DFT (r2SCAN) gives an In atom (bonded to 5 O; 3.97 Å from the defect) at interstitial H (charge +1; as a hydroxyl; nearest metals Ga at 2.3 Å, Ga at 2.4 Å, Zn at 2.6 Å, Zn at 2.6 Å and Ga at 2.9 Å) in amorphous InGaZnO4 (remark: not checked against measurements; a learned potential made the glass; without the cell's charged background, about 0.2 eV higher per unit of positive charge; with the core hole its sign may differ) an initial-state In 1s binding-energy shift (relative to its element's mean in the defect-free film) of 0.33 eV and an initial-state In 1s binding-energy shift (relative to the same atom without the defect) of -0.01 eV.